First-principles data

Task: estimate the r2SCAN result for Ag6 Nb1 S8 Ta1 [P-4m2, #115].
Answer: lattice constant a 8.582 Å and c lattice constant 6.068 Å

Task: estimate the r2SCAN result for Be1 Se2 Zn1 [Pmn21, #31].
Answer: volume 19.8 Å^3/atom